1. monoclinic GeSi$_2$N$_4$ in P2$_1$/m, No. 11, (010) facet, 7.4 Å film: PBE+D3(BJ) ionization energy 5.84 eV
2. monoclinic SnGe$_2$O$_6$ in C2, No. 5: MACE-MPA-0 (machine-learned potential) bulk modulus 26 GPa
3. trigonal ordered Ga$_{0.5}$Al$_{0.5}$As$_{0.5}$Sb$_{0.5}$ in P3m1, No. 156, (11$\bar{2}$0) facet, 8.4 Å film: HSE06 electron affinity 3.65 eV
4. monoclinic ordered Hf$_{1.5}$Ti$_{1.5}$CN$_2$ in Cm, No. 8, neutral Ti vacancy defect (next to 3 C and 3 N), 36-atom cell, from the pure elements: r2SCAN formation energy 4.80 eV
5. hexagonal NbV$_2$N$_3$ in P$\bar{6}$2m, No. 189: PET-OMat-S (machine-learned potential) volume 10.3 Å³ per atom
6. beta-nickel monoaluminide, (110) facet, 12.0 Å film: PBE (remark: doubtful: it includes the strain energy of another functional's geometry) surface energy 1.48 J/m²
7. trigonal InScYN$_3$ in P3m1, No. 156, Ti replacing Y, 1 in 4: PBE lattice constant a 3.314 Å, lattice constant c 8.012 Å, mean distance from the doped site to its 6 nearest neighbours 2.244 Å, change in volume per atom -2.914 %
8. tetragonal ordered RbTa$_{0.5}$Nb$_{0.5}$O$_3$ in I4mm, No. 107: HSE06@PBE theoretical band gap 3.85 eV
9. Ta2VC3 in C2/c, (010) surface, 13.9 Å film: PBEsol work function 4.24 eV
10. trigonal Sn$_3$Ge$_2$Si in P3m1, No. 156, neutral Si vacancy defect, 24-atom cell, from the pure elements: PBE (remark: doubtful: it includes the strain energy of another functional's geometry) formation energy -0.59 eV
11. orthorhombic PtHfSi$_2$ in Pmc2$_1$, No. 26: MACE-MPA-0 (machine-learned potential) (remark: doubtful: it relaxed to a cell whose proportions differ from the given one's by over 8%) lowest optical phonon at the zone centre (negative if imaginary) 53.10 cm⁻¹
12. rhombohedral CsMnCl$_3$ (caesium manganese chloride) in R3m, No. 160, neutral Mn vacancy defect (site 3 of 3), 30-atom cell, from the pure elements: PET-OMat-S (machine-learned potential) formation energy 2.35 eV
13. Sc2MgO4 in Fd-3m, neutral Mg vacancy, 28-atom cell: AM05 net spin moment of the cell 2 μB, largest spin moment on one atom 0.360 μB
14. tetragonal NiCoHfSi$_2$ in I$\bar{4}$m2, No. 119, Au replacing Co, 20% Au: PBEsol (remark: doubtful) net spin moment of the cell 2.186 μB
15. matlockite-type SrFBr in P4/nmm, (100) surface, 4.2 Å film: HSE06@PBE ionization energy 7.91 eV
16. ilmenite-type LiNbO3 in R-3, (10-11) surface, 17.3 Å film: HSE06@PBE ionization energy 8.60 eV
17. In2Ga2SSe3 in Cm, sheet, 2 layers: PBE+D3(BJ) (remark: doubtful) electron affinity 4.75 eV
18. hexagonal NbFeSe$_4$ in P$\bar{6}$m2, No. 187: rev-vdW-DF2 density of states within about 0.4 eV of the Fermi level 0.666 states/eV per atom, spin polarisation near the Fermi level -12.22 %, largest spin moment on one atom 1.575 μB
19. Li4Ag4SO3 in Imm2: PBE electron effective mass 0.51 electron masses
20. monoclinic ZnMg$_2$Cl$_6$ in C2/m, No. 12, atomically thin sheet, 2 layers: PBE+D3(BJ) mean distance to the nearest neighbour 2.482 Å, height between the outermost atoms 8.663 Å, mean spacing of the layers 5.894 Å
21. tetragonal Cr$_2$ThSi$_2$ in I4/mmm, No. 139, neutral Cr interstitial, 25-atom cell: PBEsol density of states within about 0.4 eV of the Fermi level 0.833 states/eV per atom, spin polarisation near the Fermi level -0.22 %, net spin moment of the cell 0.733 μB, largest spin moment on one atom 1.830 μB
22. rhombohedral Ag$_2$ReCl$_6$ in R$\bar{3}$, No. 148, atomically thin sheet, 2 layers: rev-vdW-DF2 cleavage energy 0.28 J/m²
23. trigonal AlGaNP in P3m1, No. 156: LDA (remark: doubtful: it includes the strain energy of another functional's geometry) formation energy -0.62 eV per atom
24. cubic NiCo$_3$Si$_8$ in Pm$\bar{3}$m, No. 221, Cu replacing Ni, 1 in 4: r2SCAN (remark: doubtful) density of states within about 0.4 eV of the Fermi level 0.250 states/eV per atom